## CH3CHCHCH2(ads) → CH2CHCHCH2(ads) + H(ads) on the Ru(10-11) surface
rev-vdW-DF2 results
C-H bond length in the transition state (breaking bond): 1.52 Å
magnitude of the imaginary frequency at the transition state in the rigid-slab approximation: 882 cm⁻¹
q_Bader(ads) at the TS: -0.43 e
zero-point energy correction to the forward activation energy: -0.12 eV

## the reaction C2H5* → CH3CH* + H* on Mo/Si-terminated tetragonal MoSi2(110)
rev-vdW-DF2 results
C-H bond length in the transition state (breaking bond): 1.75 Å
magnitude of the imaginary frequency at the transition state in the rigid-slab approximation: 734 cm⁻¹
q_Bader(ads) at the TS: -0.97 e
zero-point energy correction to the forward activation energy: -0.15 eV

## reaction Rh(CH2CHCHCH2)(Cp)* + O* → Rh(CH2CHCCH2)(Cp)* + OH* on Rh(211)
rev-vdW-DF2 results
C-H bond length in the transition state (breaking bond): 1.51 Å
H-O separation at the saddle point for the nascent bond: 1.13 Å
magnitude of the imaginary frequency at the transition state in the rigid-slab approximation: 1028 cm⁻¹
q_Bader(ads) at the TS: -0.74 e
zero-point energy correction to the forward activation energy: -0.15 eV

## surface reaction C5H5* + O* → cyclo[CCHCHCHCH]* + OH* over Mo(110)
rev-vdW-DF2 results
C-H bond length in the transition state (breaking bond): 1.58 Å
H-O separation at the saddle point for the nascent bond: 1.16 Å
magnitude of the imaginary frequency at the transition state in the rigid-slab approximation: 1083 cm⁻¹
q_Bader(ads) at the TS: -1.59 e
zero-point energy correction to the forward activation energy: -0.10 eV